Calculated properties

| formula | system | functional | remark | result |
|---|---|---|---|---|
| hydroxylated monoclinic HfO2(-111) with 2.3 terminal OH and 2.3 bridging OH per nm², after 3.1 exchanges per nm² of OH for Cl | one impact of a neutral 25 eV Ar atom, incident along the normal, aimed at a point 0.1 Å from the highest Hf atom, on a line that passes 1.87 Å from O at the top and 0.10 Å from Hf 1.0 Å below the top, slab at 0 K, at the moment of the greatest force on the projectile | r2SCAN molecular dynamics | one trajectory, not a mean | force on the projectile 70.3 eV/Å; distance from the projectile to the nearest Hf atom 1.58 Å; depth of the projectile (below the host's highest atom, negative above it) -0.55 Å |
| clean Ge(100)-p(2×2) with buckled dimers | one impact of a neutral 50 eV Ar atom, incident along the normal, aimed at a point 0.1 Å from the middle of the widest gap between the top atoms, on a line that passes 1.88 Å from Ge 1.6 Å below the top and 0.26 Å from Ge 3.0 Å below the top, slab at 0 K, at the moment of the greatest force on the projectile | r2SCAN molecular dynamics | one trajectory, not a mean | force on the projectile 104.7 eV/Å; distance from the projectile to the nearest Ge atom 1.34 Å; depth of the projectile (below the host's highest atom, negative above it) 1.75 Å; kinetic energy of the projectile 8.61 eV |